First-principles data

With r²SCAN+rVV10, we obtain for N_{O} (5-fold site) in BaPbO3 (barium lead oxide) (No. 74) (1 in 18) a total magnetic moment per cell of 1 Bohr magnetons and a largest local spin magnetic moment μ_spin of 0.847 Bohr magnetons.
With r²SCAN0, we obtain for CaSnP2O8 (No. 12) a photon energy at which the absorption coefficient reaches 10 μm⁻¹ of 8.025 eV, an optical reflectivity at a wavelength of 589 nm of 5.249 %, a n(589 nm) of 1.594, an optical extinction coefficient at a wavelength of 589 nm of 0.000, a n(193 nm) of 1.728 and an optical extinction coefficient at a wavelength of 193 nm of 0.000.
With HSE06, we obtain for YScAgCu (No. 99) a theoretical E_gap of 0.00 eV.
Calculations on SrPt3 (No. 12) with HISS yield an electronic density of states near the Fermi level (within about 0.4 eV) of 0.415 states/eV per atom.
With r2SCAN, we obtain for MgCu4Zn3 (No. 123) a lattice parameter a of 4.114 Å and a c lattice constant of 6.151 Å.
With r2SCAN, we obtain for MnIr4Ga3 (No. 139) an electronic density of states near the Fermi level (within about 0.4 eV) of 0.222 states/eV per atom, an electron spin polarization in an energy window around EF of 49.43 % and a largest local spin magnetic moment μ_spin of 3.950 Bohr magnetons.
Calculations on Al3As2Sb (010) (No. 31) (12.4 Å film) with rVV10 yield a CBM depth below vacuum of 4.32 eV.
Calculations on CoOsF6 (11-20) (No. 148) (10.4 Å film) with HSE06 yield a magnetic moment of 0.62 μB/atom.
Calculations on Fe2Pd8Au (C2/m) with PBEsol yield a V/N of 14.4 A^3/atom.
With HSE06, we obtain for Rh3CuZn2 (010) (No. 65) (6.3 Å film) a work function φ of 4.86 eV.
With HSE06, we obtain for BaCdO2 (001) (No. 62) (11.9 Å film) a γ_surf of 0.80 J/m².
With r2SCAN, we obtain for Sc2Ag2Ti2Se7S (No. 8) a V/N of 23.4 A^3/atom.
Calculations on I_{Br} (next to 3 Mn) in a sheet of PbMn2Br6 (1 in 18) with PBEsol yield a valence band maximum below the vacuum level of 5.86 eV.
With HSE06, we obtain for a neutral La vacancy (site 2 of 2) in La6CuSe5 (C2/m) (36-atom cell) an electronic density of states near the Fermi level (within about 0.4 eV) of 0.488 states/eV per atom.
With PBEsol, we obtain for the (100) surface of Nb2PdSi2 (P4/mbm) (19.1 Å film) a γ_surf of 2.64 J/m².
Calculations on YScNb2O8 (No. 82) with r2SCAN yield a photon energy at which the absorption coefficient reaches 10 μm⁻¹ of 4.477 eV, an optical reflectivity at a wavelength of 589 nm of 15.85 %, a n(589 nm) of 2.323, an optical extinction coefficient at a wavelength of 589 nm of 0.000, a n(193 nm) of 2.682 and an optical extinction coefficient at a wavelength of 193 nm of 1.098.